Compound  Space group  Functional  Remark  Energy relative to the composition-weighted average of WAlS4 and WAlSe4 in their Cmmm forms [meV per atom]
WAlSe2S2  Cmmm, orthorhombic  optB88-vdW  doubtful: the cell and its end members may not have kept one structure  -25.14